First-principles data

Task: estimate the r²SCAN result for magnesium titanate (100) (P-1, No. 2) (slab thickness = 20.1 Å).
Answer: calculated energy band gap 3.97 eV
Experiment gives bulk MgTiO3 (R-3) a band gap of 3.7 eV (298 K).

Task: estimate the r²SCAN result for Co<sub>2</sub>MoSi<sub>3</sub> (11-20) (R3m, No. 160) (slab thickness = 9.5 Å) (remark: doubtful: so small a gap may close between the k-points).
Answer: calculated energy band gap 0.03 eV

Task: estimate the GGA-PBEsol result for the (110) surface of Mg2Y3In (P4/mmm) (5.3 Å film).
Answer: calculated energy band gap 0.00 eV

Q: What does SOGGA give for CuSbS (010) (Pnma, No. 62) (slab thickness = 7.9 Å)?
A: The calculated energy band gap is 0.00 eV.